HSE06 run on tetragonal GeO2, (Sb_Ge + V_Ge) complex, charge -2, spin 1/2, about C1 symmetry, nucleus: Sb with 6 O at 1.86 to 2.04 Å, part of the defect, 4.44 Å from the atom with the most spin (remark: the sign means little, as η is near 1) finished: e²qQ/h for ¹²¹Sb = -160 MHz, η = 0.97